Simulation summary

According to DFT-HSE06, MgScCrS4 (space group Imma) has a calculated lowest direct bandgap of 2.67 eV.